Relaxed structures from a DFT study of the etch step (*N)2SiF2 + HF(g) + H2O(g) → (*N)SiF3 + *NH + H2O(g) (HF breaking the Si-N back bond, with H2O as the proton's relay; once the site has reacted with 1 HF; the site also has a dative bond to *NH2) on β-Si3N4(0001) with 6.0 F and 6.0 NH per nm²

They can include metastable forms, forms that only their symmetry keeps from distorting, and reference structures, such as a clean host or a free molecule. Many lattices were held, and may come from another functional. Learned potentials proposed many of the starting structures, and made any amorphous part.

A slab (11 F, 29 H, 60 N and 45 Si atoms), relaxed in r2SCAN+rVV10 with the first 60 atoms held:
145
Lattice="13.1581 0 0 -6.5791 11.3953 0 0 0 25" pbc="T T F"
H 10.907 0.976 6
H 6.859 1.361 6
H 1.971 1.461 6
H 4.328 4.775 6
H 0.28 5.159 6
H 8.55 5.26 6
H -2.251 8.573 6
H 6.859 8.958 6
H 1.971 9.058 6
H 4.546 1.866 6.36
H -0.657 2.727 6.36
H 9.269 3.005 6.359
H -2.033 5.664 6.36
H 5.922 6.525 6.36
H 2.689 6.803 6.359
H 4.546 9.463 6.36
H -0.657 10.323 6.36
H -3.89 10.602 6.359
N 8.772 0 7.197
Si 10.487 0.212 7.197
Si 7.731 1.379 7.197
Si 1.52 2.207 7.197
N -0.203 2.392 7.197
N 4.609 2.426 7.197
N 8.752 2.779 7.197
N 2.193 3.798 7.197
Si 3.908 4.011 7.197
Si 1.152 5.177 7.197
Si 8.099 6.006 7.197
N -1.97 6.225 7.197
N 6.376 6.191 7.197
N 2.173 6.577 7.197
N -4.386 7.597 7.197
Si -2.672 7.809 7.197
Si 7.731 8.975 7.197
Si 1.52 9.804 7.197
N -0.203 9.989 7.197
N 4.609 10.023 7.197
N -4.406 10.375 7.197
N 4.386 0 8.649
N 10.985 1.02 8.649
N 1.97 1.372 8.649
N 6.783 1.406 8.649
Si 5.059 1.591 8.649
Si -1.152 2.42 8.649
Si 9.251 3.586 8.649
N -2.193 3.799 8.649
N 4.406 4.818 8.649
N 0.203 5.205 8.649
N 8.549 5.171 8.649
Si -1.52 5.389 8.649
Si 5.427 6.218 8.649
Si 2.672 7.384 8.649
N 4.386 7.597 8.649
N -2.173 8.617 8.649
N 1.97 8.969 8.649
N 6.782 9.003 8.649
Si 5.059 9.188 8.649
Si -1.152 10.017 8.649
Si -3.908 11.183 8.649
N 8.772 0.005 10.092
Si 10.488 0.201 10.088
Si 7.741 1.389 10.089
Si 1.498 2.207 10.099
N -0.225 2.395 10.097
N 4.636 2.42 10.101
N 8.755 2.799 10.105
Si 3.914 3.996 10.104
Si 1.163 5.181 10.1
Si 8.088 6.007 10.092
N -1.938 6.217 10.11
N 6.357 6.18 10.105
N 2.176 6.593 10.101
N -4.384 7.591 10.104
Si -2.666 7.796 10.092
Si 7.744 8.98 10.091
Si 1.513 9.816 10.085
N -0.214 9.978 10.101
N 4.624 10.014 10.102
N -4.389 10.375 10.099
N 2.198 3.795 10.159
N 10.946 1.027 11.527
N 2.018 1.341 11.462
N 6.796 1.37 11.531
N 8.574 5.201 11.536
N -2.201 8.619 11.536
N 2.007 9.011 11.524
N 6.803 8.989 11.541
Si 5.079 1.57 11.555
Si -1.171 2.412 11.562
Si 9.245 3.607 11.571
N 4.361 4.828 11.564
N 0.238 5.152 11.56
Si -1.488 5.384 11.577
Si 5.417 6.216 11.572
Si 2.664 7.418 11.555
Si 5.083 9.194 11.569
Si -1.144 9.988 11.572
Si -3.893 11.176 11.565
N -2.193 3.808 11.665
N 4.387 7.604 11.667
N -2.173 11.373 11.68
H 2.148 1.95 12.266
N 4.581 2.467 12.918
N 8.687 2.748 12.943
N 6.451 6.191 12.931
N -1.963 6.295 12.948
N 2.089 6.583 12.928
N -0.126 9.927 12.947
N 4.617 10.104 12.941
Si 10.463 0.235 12.977
Si 7.727 1.354 12.977
N -0.197 2.416 12.954
Si 3.97 4.033 13.034
Si 1.159 5.173 13.013
Si 8.134 6.032 12.975
Si -2.682 7.824 12.98
Si 7.737 8.961 12.988
Si 1.561 9.815 12.978
N -4.459 10.363 12.975
N 8.771 0.005 13.126
H 0.325 1.569 13.143
N -4.374 7.611 13.136
N 2.293 3.954 13.538
H 4.588 1.935 13.78
H -0.694 2.672 13.798
H 9.115 3.04 13.815
H -1.949 5.768 13.814
H 5.995 6.441 13.801
H 2.588 6.824 13.779
H 4.654 9.587 13.813
H -0.591 10.174 13.813
H -3.867 10.505 13.788
F 6.76 1.33 14.245
F 2.079 9.002 14.249
F 10.919 1.043 14.273
F 4.62 4.791 14.286
F 0.155 5.176 14.264
F 8.623 5.208 14.251
F -2.226 8.678 14.252
F 6.769 8.925 14.257
Si 2.11 3.458 15.157
F 3.253 2.413 15.489
F 0.768 2.723 15.519
F 2.261 4.643 16.179

A slab (11 F, 29 H, 60 N and 45 Si atoms), relaxed in r2SCAN+rVV10 with the first 60 atoms held:
145
Lattice="13.1581 0 0 -6.5791 11.3953 0 0 0 25" pbc="T T F"
H 10.907 0.976 6
H 6.859 1.361 6
H 1.971 1.461 6
H 4.328 4.775 6
H 0.28 5.159 6
H 8.55 5.26 6
H -2.251 8.573 6
H 6.859 8.958 6
H 1.971 9.058 6
H 4.546 1.866 6.36
H -0.657 2.727 6.36
H 9.269 3.005 6.359
H -2.033 5.664 6.36
H 5.922 6.525 6.36
H 2.689 6.803 6.359
H 4.546 9.463 6.36
H -0.657 10.323 6.36
H -3.89 10.602 6.359
N 8.772 0 7.197
Si 10.487 0.212 7.197
Si 7.731 1.379 7.197
Si 1.52 2.207 7.197
N -0.203 2.392 7.197
N 4.609 2.426 7.197
N 8.752 2.779 7.197
N 2.193 3.798 7.197
Si 3.908 4.011 7.197
Si 1.152 5.177 7.197
Si 8.099 6.006 7.197
N -1.97 6.225 7.197
N 6.376 6.191 7.197
N 2.173 6.577 7.197
N -4.386 7.597 7.197
Si -2.672 7.809 7.197
Si 7.731 8.975 7.197
Si 1.52 9.804 7.197
N -0.203 9.989 7.197
N 4.609 10.023 7.197
N -4.406 10.375 7.197
N 4.386 0 8.649
N 10.985 1.02 8.649
N 1.97 1.372 8.649
N 6.783 1.406 8.649
Si 5.059 1.591 8.649
Si -1.152 2.42 8.649
Si 9.251 3.586 8.649
N -2.193 3.799 8.649
N 4.406 4.818 8.649
N 0.203 5.205 8.649
N 8.549 5.171 8.649
Si -1.52 5.389 8.649
Si 5.427 6.218 8.649
Si 2.672 7.384 8.649
N 4.386 7.597 8.649
N -2.173 8.617 8.649
N 1.97 8.969 8.649
N 6.782 9.003 8.649
Si 5.059 9.188 8.649
Si -1.152 10.017 8.649
Si -3.908 11.183 8.649
N 8.771 0.003 10.097
Si 10.487 0.202 10.088
Si 7.738 1.388 10.091
Si 1.5 2.207 10.095
N -0.225 2.397 10.101
N 4.635 2.422 10.106
N 8.757 2.795 10.105
N 2.196 3.794 10.15
Si 3.911 3.998 10.1
Si 1.162 5.179 10.102
Si 8.09 6.006 10.091
N -1.936 6.218 10.11
N 6.36 6.18 10.101
N 2.174 6.592 10.099
N -4.382 7.589 10.103
Si -2.664 7.798 10.093
Si 7.746 8.977 10.088
Si 1.511 9.813 10.087
N -0.216 9.982 10.102
N 4.623 10.015 10.101
N -4.386 10.371 10.097
N 10.949 1.025 11.531
N 2.016 1.338 11.451
N 6.794 1.374 11.537
N 8.578 5.195 11.532
N -2.204 8.626 11.535
N 2.002 9.003 11.527
N 6.801 8.974 11.533
Si 5.075 1.585 11.57
Si -1.168 2.412 11.566
Si 9.25 3.604 11.569
N 4.355 4.839 11.55
N 0.239 5.147 11.565
Si -1.486 5.388 11.578
Si 5.42 6.218 11.565
Si 2.669 7.412 11.553
Si 5.085 9.191 11.564
Si -1.149 9.997 11.573
Si -3.896 11.175 11.564
N -2.188 3.807 11.669
N 4.389 7.605 11.661
N -2.175 11.385 11.687
H 2.125 1.935 12.263
N 4.607 2.506 12.945
N 8.697 2.741 12.943
N 6.456 6.186 12.923
N -1.969 6.3 12.942
N 2.12 6.562 12.926
N -0.132 9.928 12.949
N 4.62 10.1 12.939
Si 10.459 0.226 12.975
Si 7.732 1.351 12.976
N -0.21 2.375 12.989
Si 3.962 4.068 13.029
Si 1.157 5.175 13.024
Si 8.138 6.024 12.972
Si -2.686 7.83 12.98
Si 7.734 8.949 12.98
Si 1.553 9.809 12.978
N -4.464 10.341 12.952
H 0.226 1.471 13.149
N -4.376 7.602 13.133
N 2.19 11.392 13.125
N 2.275 3.923 13.487
H 4.757 2.015 13.821
H -0.773 2.587 13.806
H 9.121 3.037 13.815
H -1.926 5.787 13.815
H 5.997 6.424 13.794
H 2.618 6.81 13.774
H 4.647 9.577 13.807
H -0.6 10.165 13.816
H -3.991 10.602 13.809
F 8.62 5.198 14.249
F 10.91 1.027 14.279
F 6.769 1.333 14.251
F 4.57 4.898 14.25
F 0.147 5.24 14.254
F -2.225 8.67 14.257
F 6.769 8.923 14.252
F 2.069 8.996 14.25
F 2.058 1.357 14.454
Si 2.029 2.901 14.818
F 0.731 3.127 15.668
F 3.255 3.037 15.805

A slab (11 F, 31 H, 60 N, 1 O and 45 Si atoms), relaxed in r2SCAN+rVV10 with the first 60 atoms held:
148
Lattice="13.1581 0 0 -6.5791 11.3953 0 0 0 25" pbc="T T F"
H 10.907 0.976 6
H 6.859 1.361 6
H 1.971 1.461 6
H 4.328 4.775 6
H 0.28 5.159 6
H 8.55 5.26 6
H -2.251 8.573 6
H 6.859 8.958 6
H 1.971 9.058 6
H 4.546 1.866 6.36
H -0.657 2.727 6.36
H 9.269 3.005 6.359
H -2.033 5.664 6.36
H 5.922 6.525 6.36
H 2.689 6.803 6.359
H 4.546 9.463 6.36
H -0.657 10.323 6.36
H -3.89 10.602 6.359
N 8.772 0 7.197
Si 10.487 0.212 7.197
Si 7.731 1.379 7.197
Si 1.52 2.207 7.197
N -0.203 2.392 7.197
N 4.609 2.426 7.197
N 8.752 2.779 7.197
N 2.193 3.798 7.197
Si 3.908 4.011 7.197
Si 1.152 5.177 7.197
Si 8.099 6.006 7.197
N -1.97 6.225 7.197
N 6.376 6.191 7.197
N 2.173 6.577 7.197
N -4.386 7.597 7.197
Si -2.672 7.809 7.197
Si 7.731 8.975 7.197
Si 1.52 9.804 7.197
N -0.203 9.989 7.197
N 4.609 10.023 7.197
N -4.406 10.375 7.197
N 4.386 0 8.649
N 10.985 1.02 8.649
N 1.97 1.372 8.649
N 6.783 1.406 8.649
Si 5.059 1.591 8.649
Si -1.152 2.42 8.649
Si 9.251 3.586 8.649
N -2.193 3.799 8.649
N 4.406 4.818 8.649
N 0.203 5.205 8.649
N 8.549 5.171 8.649
Si -1.52 5.389 8.649
Si 5.427 6.218 8.649
Si 2.672 7.384 8.649
N 4.386 7.597 8.649
N -2.173 8.617 8.649
N 1.97 8.969 8.649
N 6.782 9.003 8.649
Si 5.059 9.188 8.649
Si -1.152 10.017 8.649
Si -3.908 11.183 8.649
Si 10.488 0.189 10.081
Si 7.744 1.378 10.088
Si 1.514 2.189 10.141
N -0.218 2.391 10.089
N 4.626 2.42 10.102
N 8.76 2.787 10.1
N 2.194 3.783 10.109
Si 3.906 4 10.087
Si 1.163 5.166 10.092
Si 8.09 6.013 10.091
N -1.941 6.221 10.105
N 6.365 6.191 10.096
N 2.163 6.589 10.101
N -4.38 7.599 10.103
Si -2.664 7.803 10.097
Si 7.747 8.99 10.091
Si 1.501 9.803 10.093
N -0.224 9.986 10.107
N 4.625 10.011 10.1
N -4.402 10.404 10.114
N 2.198 11.387 10.1
N 10.965 1.009 11.534
N 6.812 1.356 11.531
Si -1.211 2.419 11.483
N 4.349 4.859 11.51
N 8.561 5.19 11.535
N -2.203 8.62 11.546
N 1.982 8.99 11.538
N 6.794 8.958 11.529
N 1.912 1.391 11.623
Si 5.099 1.607 11.57
Si 9.233 3.602 11.567
N -2.199 3.807 11.631
N 0.224 5.12 11.553
Si -1.494 5.394 11.57
Si 5.413 6.214 11.553
Si 2.663 7.4 11.56
Si 5.083 9.176 11.558
Si -1.178 10.017 11.574
Si -3.931 11.222 11.602
N 4.381 0.023 11.674
N 4.38 7.602 11.653
N 4.781 2.605 12.92
N 8.729 2.726 12.945
N 6.424 6.164 12.929
N 2.122 6.539 12.937
N -0.157 9.954 12.95
N 4.616 10.083 12.931
Si 10.439 0.195 12.965
Si 7.737 1.357 12.981
N -0.21 2.342 12.957
Si 3.921 4.052 12.963
Si 1.198 5.131 12.978
Si 8.106 6.002 12.984
N -1.967 6.274 12.953
Si -2.691 7.805 12.986
Si 7.726 8.916 12.976
Si 1.524 9.803 12.982
N -4.481 10.309 12.952
N 2.233 3.777 13.149
N 8.774 7.572 13.132
N 2.184 11.382 13.133
Si 1.679 2.149 13.265
H -0.532 1.511 13.462
H -0.567 3.071 13.59
H 4.772 2.073 13.782
H 9.227 2.994 13.793
H -2.05 5.684 13.781
H 5.95 6.369 13.8
H 2.577 6.818 13.8
H 4.645 9.559 13.799
H -0.619 10.218 13.813
H -3.993 10.554 13.807
F 2.865 1.214 13.913
F 10.971 0.994 14.248
F 4.342 4.927 14.235
F 6.751 8.89 14.243
F 6.79 1.319 14.264
F 0.244 5.094 14.261
F 8.558 5.18 14.266
F -2.239 8.651 14.262
F 2.031 8.985 14.256
F -2.163 3.819 14.744
F 1.058 2.097 14.862
H -1.589 3.638 15.536
H 0.098 2.852 16.069
O -0.61 3.313 16.564
H -0.205 4.124 16.89
